Calculated properties

magnesium monoxide [Fm$\bar{3}$m], decohesion between adjacent (210) planes, cut between atomic planes 0.94 Å apart, with Mg and O outermost on both sides, reconstructed in a cell of 4.20 × 9.38 Å / HSE06 on r²SCAN geometries (remark: not checked against measurements) / ideal work of separation to form two relaxed surfaces in the most favorable configuration found with r2SCAN 2.96 J/m2